First-principles data

formula & space group & case & theory & remark & result & experiment \\
\hline
ZrSiC₂ & P3m1 & - & PET-OMat-S (machine-learned potential) & - & C11 271.2 GPa; C12 88.99 GPa; C13 83.27 GPa; C33 337.3 GPa; C44 -18.45 GPa & - \\
GaAl₂P₃ & Imm2 & - & PBEsol & - & directional harmonic mean hole mass ⟨1/mh*⟩⁻¹ 0.299 m₀ & - \\
Sc₄Se₃Te₃ & P2/m & - & PBE+D3(BJ) & - & atomic volume 25.7 Å^3/atom & - \\
tetragonal WO3 & P4/ncc & +3.6% biaxial strain in the (001) plane, other dimensions held & PBEsol & doubtful & effective mass of electrons 0.24 m₀ & unstrained WO3 (P21/c): electron mass = 0.9 m_e (298 K, approximate value) \\
hcp elemental lead & P6₃/mmc & - & WC & - & near-Fermi-level density of states (DOS, window half-width ≈ 0.2 eV) 0.564 states/eV per atom & - \\
Ga₂AsCl & Pmn2₁ & [001]–[010] shear strain: +3.38% & PBEsol & - & mean nearest-neighbour distance 2.425 Å; smallest first-neighbour distance of gallium 2.357 Å; distance from Ga to its farthest first-shell neighbor 2.879 Å & - \\
ScGe₂TaO₆ & Pmm2 & - & MACE-MPA-0 (machine-learned potential) & - & wavenumber of the lowest-lying optical phonon at the Brillouin zone centre (negative if imaginary) -240.7 1/cm & - \\
WMoCo₆ & P-6m2 & uniaxial strain ∥ [11-20]: +2%, transverse dimensions constant & PBE & - & near-Fermi-level density of states (DOS, window half-width ≈ 0.2 eV) 0.710 states/eV per atom; spin polarisation in the vicinity of the Fermi level -19.60 %; highest spin magnetic moment among all atomic sites 0.403 Bohr magnetons; E_strain 6.053 meV/atom; stress along the uniaxial loading direction (positive for tension) 8.569 GPa & - \\
Sc₃Y₂N₅ & R-3m & - & PBE & - & E_form -1.79 eV per atom & - \\
SiGe & P3m1 & - & PET-OMAD-S (machine-learned potential) & - & wavenumber of the lowest-lying optical phonon at the Brillouin zone centre (negative if imaginary) 59.05 1/cm & - \\
MoTe2 & - & sheet, +1% biaxial strain in its plane & PBE & - & E_strain 2.417 meV/atom; average in-plane stress σ2D (+ tensile, − compressive) 1.004 N/m & - \\
GaB₂As₃ & Imm2 & - & HSE06@PBE & - & theoretical energy gap 1.18 eV & - \\
WZ aluminium arsenide & - & - & LDA & - & Debye temperature from elastic constants 381.4 K & AlAs (sphalerite, F-43m): Debye temperature = 417 K \\
Ba2BiNbO6 & P4/mmm & at 8 GPa & PBE & - & volume change -5.820 % & - \\
TiW₃ & C2/m & uniaxial strain ε = +2% along [010] & r2SCAN & - & distance from W to its farthest first-shell neighbor 3.185 Å; avg. transverse strain εT -0.657 % & - \\
Si₅GeN₈ & Pm & (001) plane strained biaxially by +1.5%, remaining dimensions unchanged & PBE & - & theoretical energy gap 3.63 eV & - \\